{"compound": "Cl1 Cs1 H1 K1", "space_group": "P4mm, no. 99", "system": "-1.2% uniaxial deformation along [001]", "method": "LDA", "calculated smallest direct gap [eV]": 2.994}
{"compound": "Fe5 Mn1", "space_group": "P2/m, no. 10", "system": "biaxially strained by -0.5% in the (010) plane", "method": "PBEsol", "density of states within about 0.2 eV of the Fermi level [states/eV per atom]": 1.038, "spin polarisation near the Fermi level [%]": 44.12, "largest spin moment on one atom [μB]": 2.179, "energy relative to the unstrained cell [meV/atom]": 0.744, "mean in-plane stress, positive in tension [GPa]": -2.266}
{"compound": "S1 Se2 Sn6 Te3", "space_group": "C2, no. 5", "system": "lattice fixed to that of Pb6SSe2Te3", "method": "PBE", "mean distance to the nearest neighbour [Å]": 2.918, "mean distance from the Sn site to its 6 nearest neighbours [Å]": 3.200}
{"compound": "C2 Si1 Ti1", "space_group": "P3m1, no. 156", "system": "P3m1-ordered, unlike-pair fraction 25%", "method": "PBE", "density [g/cm³]": 3.511, "mean distance to the nearest neighbour [Å]": 1.947, "lattice constant a [Å]": 3.197, "lattice constant c [Å]": 21.36}
{"compound": "Ge1 Si2 Sn1", "space_group": "Cm, no. 8", "method": "rSCAN", "density of states within about 0.4 eV of the Fermi level [states/eV per atom]": 0.096}
{"compound": "As1 Nb3 P2", "space_group": "Cm, no. 8", "system": "biaxially strained by +1.5% in the (001) plane", "method": "PBEsol", "lattice constant a [Å]": 12.04, "lattice constant b [Å]": 3.406, "lattice constant c [Å]": 9.976, "density [g/cm³]": 7.039, "mean distance to the nearest neighbour [Å]": 2.539, "shortest distance from As to its first shell of neighbours [Å]": 2.601}
{"compound": "carbon dioxide", "space_group": "C2/c, no. 15", "method": "PBEsol", "mean distance from the C site to its 4 nearest neighbours [Å]": 1.388}
{"compound": "Au1 In1 Sn1", "space_group": "Cm, no. 8", "method": "LDA", "density of states within about 0.2 eV of the Fermi level [states/eV per atom]": 0.332}
{"compound": "Pt9 Re1", "space_group": "P-6m2, no. 187", "system": "under an applied pressure of 12 GPa", "method": "LDA", "volume [Å³ per atom]": 14}
{"compound": "HgSO4", "space_group": "F-43m", "method": "LDA", "remark": "doubtful", "hole mass (harmonic mean over directions) [m_e]": 6.409}
{"compound": "Ge1 O8 Si3", "space_group": "P2/m, no. 10", "system": "biaxially strained by -1% in the (001) plane", "method": "rigid-ion Morse (force field)", "energy relative to the unstrained cell [meV/atom]": 3.304, "mean in-plane stress, positive in tension [GPa]": -6.162}
{"compound": "WMoO6", "system": "sheet, +2% biaxial strain in its plane", "method": "PBEsol", "remark": "doubtful", "ionization energy [eV]": 8.9}
{"compound": "Hf1 Ru5", "space_group": "F-43m, no. 216", "method": "PBE", "formation energy [eV per atom]": 0.1}
{"compound": "Mn2NiAuSb2", "space_group": "R3m", "system": "+0.5% biaxial strain in the (0001) plane", "method": "PBE", "density of states within about 0.2 eV of the Fermi level [states/eV per atom]": 0.238, "spin polarisation near the Fermi level [%]": 50.87, "largest spin moment on one atom [μB]": 4.052, "energy relative to the unstrained cell [meV/atom]": 0.370, "mean in-plane stress, positive in tension [GPa]": 0.717}
{"compound": "Bi1 F10 P1", "space_group": "P-1, no. 2", "method": "PBE+D3(BJ)", "volume [Å³ per atom]": 15}
{"compound": "TiNbVN3", "space_group": "Imm2", "system": "+4.5% biaxial strain in the (100) plane, other dimensions held", "method": "LDA", "mean distance to the nearest neighbour [Å]": 2.111, "shortest distance from Ti to its first shell of neighbours [Å]": 2.066, "longest distance from Ti to its first shell of neighbours [Å]": 2.201}